Simulation summary

Q: What does LAK give for MoAs2 (No. 12) (initial space group C2/m)?
A: The near-Fermi-level density of states (DOS, window half-width ≈ 0.2 eV) is 0.286 states/eV per atom.